First-principles data

## cyclo[C(CH2)CCCCHCH] adsorbed on Ru(10-15)
rev-vdW-DF2 results
sum of net atomic Bader charges over the adsorbate: -1.12 e
adsorbate-induced work function change, one adsorbate per 1.35 nm²: -0.38 eV
ω_max of the adsorbate (harmonic): 3069 cm^-1

## SiMe3F adsorbed on Si(100)-(2×1), with one OH and one H on each dimer, and every OH on the same side of the row, adsorbed as the whole molecule, 0.85 per square nanometre
r2SCAN+rVV10 results
adsorbate charge state from Bader charge analysis (net charge, electron gain negative): 0.00 e
vacuum level shift ΔE_vac due to adsorption: -0.36 eV

## butanal adsorbed on Mo(110), with half a layer of O in threefold hollows (2×1), adsorbed as the whole molecule, 0.89 per square nanometre
r2SCAN+rVV10 results
adsorbate charge state from Bader charge analysis (net charge, electron gain negative): -0.71 e
adsorbate-induced work-function shift, Δφ: -0.38 eV

## CH3OH adsorbed on Ir(211) precovered with 1.6 hfac per nm², 1.82 nm² cell, hfac: hexafluoroacetylacetonate
rev-vdW-DF2 results
sum of net atomic Bader charges over the adsorbate: 0.15 e
ΔWF on adsorption: -0.47 eV
ω_max of the adsorbate (harmonic): 3622 cm^-1

## Hf(NH)F* on Hf/N-terminated HfN(100)
rev-vdW-DF2 results
sum of net atomic Bader charges over the adsorbate: -0.63 e
adsorbate-induced work function change, one adsorbate per 1.03 nm²: 0.30 eV
ω_max of the adsorbate (harmonic): 3439 cm^-1

## MoOCl₄ adsorption complex on clean Rh(111), adsorbed as the whole molecule, 1.01 per square nanometre
r2SCAN+rVV10 results
remark: at best metastable, as a reacted form is lower in r2SCAN+rVV10
adsorbate charge state from Bader charge analysis (net charge, electron gain negative): -0.72 e
adsorbate-induced work-function shift, Δφ: 0.27 eV

## atomic carbon on the nickel/silicon-terminated (111) face of NiSi precovered with silicon at 7.8 atoms/nm², in-plane cell area 1.16 nm²
rev-vdW-DF2 results
remark: the surface itself rearranges
sum of net atomic Bader charges over the adsorbate: -2.62 e
ΔWF on adsorption: -0.03 eV
ω_max of the adsorbate (harmonic): 754 cm^-1

## clean alpha-phase Al₂O₃(0001) substrate after Si₂H₆ adsorption, adsorbed as the whole molecule, 0.73 per square nanometre
r2SCAN+rVV10 results
remark: at best metastable, as a reacted form is lower in r2SCAN+rVV10; some Bader basins are ill defined
adsorbate charge state from Bader charge analysis (net charge, electron gain negative): -0.01 e

## CO₂ on F-terminated monoclinic ZrO₂(-111), 18.0 F per nm², adsorbed as the whole molecule, 0.75 per square nanometre
r2SCAN+rVV10 results
remark: the surface is metastable, as it has a lower form
adsorbate charge state from Bader charge analysis (net charge, electron gain negative): 0.02 e
vacuum level shift ΔE_vac due to adsorption: -0.24 eV

## Ta(NtBu)(NEt2)3 adsorbed on bare Cu2O(111), coverage 0.81 per nm², intact
r2SCAN+rVV10 results
remark: the surface is metastable, as it has a lower form
adsorbate charge state from Bader charge analysis (net charge, electron gain negative): 0.16 e
vacuum level shift ΔE_vac due to adsorption: -1.05 eV

## acetylacetone (enol) adsorbed on amorphous HfO2 with 6.7 F per nm², adsorbed as the whole molecule, 0.84 per square nanometre
r2SCAN+rVV10 results
remark: one small patch, and a learned potential made the glass; the surface is metastable, as it has a lower form
adsorbate charge state from Bader charge analysis (net charge, electron gain negative): 0.06 e
vacuum level shift ΔE_vac due to adsorption: -1.18 eV

## SiIN(CH₃)₂ adsorbed on the (10-12) facet of NbSi₂ with Si as the terminating layer
rev-vdW-DF2 results
sum of net atomic Bader charges over the adsorbate: -0.66 e
adsorbate-induced work function change, one adsorbate per 1.53 nm²: -0.37 eV
ω_max of the adsorbate (harmonic): 3030 cm^-1